DFT results

According to rev-vdW-DF2, RhCl(CO) on O-precovered Rh(111) (7.9 O/nm²) (A = 1.01 nm²) (remark: the layer rearranges into a higher form than its reference, and a lower one may exist; the search may have missed a lower arrangement of the layer) has a shortest bond between an Rh atom of the adsorbate and an Rh atom of the surface of 2.54 angstrom, a nearest surface Rh distance from adsorbate C of 2.11 angstrom, a nearest surface Rh distance from adsorbate Cl of 2.41 angstrom, a rhodium–carbon bond length in the adsorbate of 1.93 angstrom, a carbon–oxygen bond length in the adsorbate of 1.17 angstrom and a rhodium–chlorine bond length in the adsorbate of 2.37 angstrom.